OFR2 gives Bi3In4Sb [I4mm] a density of states N(E) averaged over approximately EF ± 0.4 eV of 0.334 states/eV per atom and an E_mix (ref. InBi and InSb, both P4/nmm) of 1.264 meV/atom.
r²SCAN gives a neutral Co-on-Y antisite defect in Co4MnY [F-43m] (24-atom cell) a density of states N(E) averaged over approximately EF ± 0.4 eV of 0.768 states/eV per atom, a spin polarization near the Fermi level of -64.75 % and a largest on-site spin moment of 3.913 μ_B.
WC gives NiPt2Hf [P4/mmm] a density of states N(E) averaged over approximately EF ± 0.4 eV of 0.290 states/eV per atom.
r2SCAN+rVV10 predicts that a Cr substitutional on Pt (next to 1 S, 2 Se and 3 Te) in Pt2S2SeTe [Cm] (1 in 12) has a density of states N(E) averaged over approximately EF ± 0.4 eV of 0.167 states/eV per atom, a spin polarization near the Fermi level of 4.57 %, a total spin magnetic moment of the cell of 2.946 μ_B and a largest on-site spin moment of 2.931 μ_B.
N12 gives a Bi substitutional on Te (site 5 of 7) in Zr3HfSeTe7 [Pm] (1 in 14) a density of states N(E) averaged over approximately EF ± 0.4 eV of 0.364 states/eV per atom.
SG4 predicts that a Sn substitutional on Al in Al2TiSr3O9 [P-3m1] (1 in 6) has a density of states N(E) averaged over approximately EF ± 0.4 eV of 0.505 states/eV per atom.
rVV10 gives a neutral Se-on-Ta antisite defect (next to 6 Se) in WTaSe3Te [P3m1] (36-atom cell) (remark: doubtful: the cell may not be fully relaxed) a density of states N(E) averaged over approximately EF ± 0.4 eV of 0.325 states/eV per atom.
PBEsol predicts that a neutral Sb-on-Ga antisite defect in Ga2Sr5Sb [Fmmm] (32-atom cell) has a density of states N(E) averaged over approximately EF ± 0.4 eV of 0.763 states/eV per atom.
r2SCAN+SOC gives ZnPt [Pmmn] a density of states N(E) averaged over approximately EF ± 0.4 eV of 0.320 states/eV per atom.
PBEsol predicts that Ta4Mg5 [I4/mmm] has a density of states N(E) averaged over approximately EF ± 0.4 eV of 0.584 states/eV per atom, a Voigt–Reuss–Hill shear modulus of 50.88 GPa, a Hill Young's modulus EH of 126.5 GPa, an elastic stiffness c11 of 107.8 GPa, an elastic stiffness c12 of 64.51 GPa and an elastic stiffness c13 of 64.55 GPa.
HSE06+D3(BJ) predicts that a neutral Ta-on-Te antisite defect (2-fold site) in TaTe5 [Cmcm] (36-atom cell) has a density of states N(E) averaged over approximately EF ± 0.4 eV of 0.303 states/eV per atom.
PBEsol predicts that a neutral missing Ca atom in Zn2CaSrSi2 [P-3m1] (24-atom cell) has a density of states N(E) averaged over approximately EF ± 0.4 eV of 0.386 states/eV per atom.
PBEsol predicts that a neutral missing C atom (next to 3 Ti and 3 V) in V3TaTi4C4 [R3m] (24-atom cell) (remark: doubtful: the average over energy may be far from the value at the Fermi level itself, and can even change the other way) has a density of states N(E) averaged over approximately EF ± 0.4 eV of 0.866 states/eV per atom.
r²SCAN predicts that a neutral Bi interstitial in TaBi6O12 [R-3] (38-atom cell) has a density of states N(E) averaged over approximately EF ± 0.4 eV of 0.110 states/eV per atom.
HSE06+D3(BJ) gives As substituting for S (next to 3 Mo) in TaMoSSe3 [P3m1] (1 in 6) a density of states N(E) averaged over approximately EF ± 0.4 eV of 0.359 states/eV per atom.
MGGAC gives Fe substituting for Cr in CrRu2Sn [R-3m] (1 in 8) (remark: doubtful: the average over energy may be far from the value at the Fermi level itself, and can even change the other way) a density of states N(E) averaged over approximately EF ± 0.4 eV of 0.274 states/eV per atom.
r²SCAN predicts that a S substitutional on N in Y4CNSe2 [P2/m] (1 in 4) has a density of states N(E) averaged over approximately EF ± 0.4 eV of 0.269 states/eV per atom.
AM05 gives In substituting for Pd in MgPt5Pd2 [C2/m] (1 in 8) a density of states N(E) averaged over approximately EF ± 0.4 eV of 0.888 states/eV per atom.
r²SCAN predicts that a neutral Co vacancy (next to 9 Co and 3 Zn) in Co3Zn [P-6m2] (36-atom cell) has a density of states N(E) averaged over approximately EF ± 0.4 eV of 0.735 states/eV per atom, a spin polarization near the Fermi level of -61.63 %, a total spin magnetic moment of the cell of 45.94 μ_B and a largest on-site spin moment of 1.964 μ_B.
vdW-DF-cx predicts that SnPt9Mg2 [P4/mmm] has a density of states N(E) averaged over approximately EF ± 0.4 eV of 0.692 states/eV per atom.
HISS predicts that a Zn substitutional on Fe in Co4FeZr [F-43m] (1 in 4) has a density of states N(E) averaged over approximately EF ± 0.4 eV of 0.334 states/eV per atom, a spin polarization near the Fermi level of -9.91 %, a total spin magnetic moment of the cell of 34.53 μ_B and a largest on-site spin moment of 3.412 μ_B.
optB86b-vdW gives a Bi substitutional on Sb (10-fold site) in Ni5Sb2 [P-1] (1 in 8) a density of states N(E) averaged over approximately EF ± 0.4 eV of 0.770 states/eV per atom.
HISS predicts that a Pt substitutional on Pd (11-fold site) in AuPd5As [P4/mmm] (1 in 20) has a density of states N(E) averaged over approximately EF ± 0.4 eV of 0.319 states/eV per atom.
HSE06 predicts that a neutral missing Al atom (4-fold site) in Ta2Al4C5 [C2/m] (33-atom cell) has a density of states N(E) averaged over approximately EF ± 0.4 eV of 0.242 states/eV per atom.
r²SCAN predicts that a B substitutional on C (site 6 of 8) in Si3C4 [Imm2] (12.5% B) has a density of states N(E) averaged over approximately EF ± 0.4 eV of 0.047 states/eV per atom.
HSE06 gives a Ni substitutional on Ir in IrMnHf2 [Fm-3m] (1 in 8) a density of states N(E) averaged over approximately EF ± 0.4 eV of 0.145 states/eV per atom and a spin polarization near the Fermi level of 11.70 %.
r²SCAN predicts that a Ta substitutional on Nb in NiNb4As [P4/mcc] (1 in 16) has a density of states N(E) averaged over approximately EF ± 0.4 eV of 0.805 states/eV per atom.
PBEsol gives orthorhombic CoMnSi (remark: doubtful: the average over energy may be far from the value at the Fermi level itself, and can even change the other way) a density of states N(E) averaged over approximately EF ± 0.4 eV of 0.736 states/eV per atom.
r2SCAN+D3(BJ)+SOC predicts that a neutral missing Au atom in InAuMg2 [P4/mmm] (32-atom cell) has a density of states N(E) averaged over approximately EF ± 0.4 eV of 0.325 states/eV per atom.
PBEsol predicts that MoUC2 [Pnma] has a density of states N(E) averaged over approximately EF ± 0.4 eV of 0.922 states/eV per atom.
vdW-DF2 gives Au3Ag3La2Ca [P-62m] a density of states N(E) averaged over approximately EF ± 0.4 eV of 0.668 states/eV per atom.
HSE06 gives ZrHf3C2N2 [R3m] a density of states N(E) averaged over approximately EF ± 0.4 eV of 0.190 states/eV per atom.